Within scalar-relativistic CCSD(T), an isolated pair of neutral Cs and Pt atoms (lowest electronic state found, head-on collision, by centre-of-mass energy) (remark: not checked against measurements) is found to have a turning-point distance for a collision energy of 300 eV of 1.033 Å and a turning-point distance for a collision energy of 3000 eV of 0.571 Å.
polar orthorhombic (Pca21) Hf0.5Zr0.5O2 with uncompensated vacancies on 3.12% of the O sites ((111) film at +2% biaxial strain, one quasi-random Hf16Zr16O62 cell) was studied in r2SCAN (remark: not checked against measurements), where its a equals 5.311 Å, its cell parameter b equals 5.099 Å and its cell length c equals 5.092 Å.